DFT-r2SCAN gives the (100) surface of tetragonal Pd4S in P-42_1c (terminated by half a layer of S, with Pd beneath) a specific surface energy of 1.24 J m⁻². r²SCAN with HSE06 band edges predicts that S substituting for O in tetragonal CO5Sr3 in I4/mcm (Wyckoff position 16l (0.12, 0.62, 0.33)) has a (+3/+2) thermodynamic transition level above the valence band edge of 0.69 eV, a (+3/+2) thermodynamic transition level below the conduction band edge of 5.89 eV, a (+2/0) thermodynamic transition level above the valence band edge of 1.80 eV, a (+2/0) thermodynamic transition level below the conduction band edge of 4.78 eV, a (0/−2) thermodynamic transition level above the valence band edge of 5.33 eV and a (0/−2) thermodynamic transition level below the conduction band edge of 1.26 eV. r²SCAN with HSE06 band edges predicts that antisite Li on the Sn sublattice in wurtz-stannite CdLi2S4Sn has a (+3/+1) thermodynamic transition level above the valence band edge of 0.99 eV, a (+3/+1) thermodynamic transition level below the conduction band edge of 2.07 eV, a (+1/−1) thermodynamic transition level above the valence band edge of 1.56 eV, a (+1/−1) thermodynamic transition level below the conduction band edge of 1.50 eV, a (−2/−3) thermodynamic transition level above the valence band edge of 2.67 eV and a (−2/−3) thermodynamic transition level below the conduction band edge of 0.39 eV. DFT-r2SCAN gives the (100) surface of orthorhombic AlCo6Fe5 in Immm (AlCo6Fe5-terminated, with AlCo6Fe5 beneath) a shift of the outer Fe atoms toward the vacuum, relative to the slab midplane of -0.03 angstrom, a shift of the outer Al atoms toward the vacuum, relative to the slab midplane of 0.07 angstrom and a shift of the outer Co atoms toward the vacuum, relative to the slab midplane of -0.08 angstrom. r²SCAN with HSE06 band edges gives Fe substituting for vanadium in tetragonal zircon BiO4V in I4_1/amd (Δμ at the growth limit of lowest defect ΔH_f) (remark: further charges may be stable) a defect formation energy with E_F halfway between the VBM and CBM of 0.65 eV. r²SCAN+rVV10 gives CrSbS4 in C2/m an ionization potential (IP) of the isolated layer of 6.68 eV, an electron affinity of an isolated layer of 5.90 eV, a monolayer thickness between outermost atomic centers of 2.88 angstrom, a layer strain upon isolation from the bulk of -0.2 %, an interlayer distance in the bulk crystal of 5.83 angstrom and a shortest interlayer contact distance d_min of 3.57 angstrom. DFT-r2SCAN predicts that the (10-11) surface of Cu6Zn3As4S12 in R3 (ending in Zn (out of ZnS) over S (out of AsS) and Cu and, on the other side, ending in Zn over As (out of AsS), S (out of ZnS) and AsS) has an averaged surface energy E_surf of 0.64 J m⁻² and a mean direction-averaged surface stress (tensile positive) of 0.2 N/m. DFT-r2SCAN gives the (11-20) surface of hexagonal OZr (terminated by 3 Zr, with O beneath) a vacuum work function of 3.78 eV. DFT-HSE06 gives the (110) surface of monoclinic GdLa15O24 in C2 (LaO2-terminated, with La3O4 beneath, from the bulk band edges) an ionization potential of 4.98 eV. DFT-HSE06 gives Cl substituting for C next to a H interstitial defect in 4H-CSi in P6_3mc (remark: shallow levels aren't counted) a lowest stable charge state q_min of -1 e. DFT-r2SCAN predicts that the (010) surface of orthorhombic PSc3 in Pnma (Sc-terminated, with ScP beneath) has a vacuum work function of 3.24 eV. DFT-HSE06 gives the (11-20) surface of NiTiO3 in R3c (ending in O over O and O, from the bulk band edges) a CBM depth below vacuum of 3.30 eV. DFT-HSE06 predicts that the (110) surface of tetragonal CdHg2S4Zn in I-42m (CdZnS2-terminated, with S beneath, from the bulk band edges) has a CBM depth below vacuum of 4.90 eV. DFT-r2SCAN gives hexagonal FeGaLa3S7 in P6_3 a formation enthalpy of -1.87 eV per atom. DFT-HSE06 predicts that a random alloy of AgAlTe1.5S0.5 in I-42d has a calculated bandgap energy of 2.09 eV. r²SCAN with HSE06 band edges predicts that a missing Ga atom in tetragonal FeGa3 in P4_2/mnm (4c position, (x, y, z) = (0, 0.5, 0)) has a (+3/+2) thermodynamic transition level above the valence band edge of 0.39 eV and a (+3/+2) thermodynamic transition level below the conduction band edge of 0.59 eV.